{"compound": "In3GaSb4", "space_group": "I-42m", "method": "MACE-MPA-0 (machine-learned potential)", "remark": "without LO-TO splitting", "highest-frequency Γ mode without LO–TO splitting [cm-1]": 194}
{"compound": "NaLaVO4", "space_group": "P4/nmm", "method": "r2SCAN meta-GGA", "remark": "not the ground state; without LO-TO splitting", "highest-frequency Γ mode without LO–TO splitting [cm-1]": 960}
{"compound": "Mg3Ga", "space_group": "Pm-3m", "method": "HSEsol", "remark": "without LO-TO splitting", "highest-frequency Γ mode without LO–TO splitting [cm-1]": 276}
{"compound": "RuIr5", "space_group": "Cmmm", "method": "SevenNet-l3i5 (machine-learned potential)", "remark": "without LO-TO splitting", "highest-frequency Γ mode without LO–TO splitting [cm-1]": 222}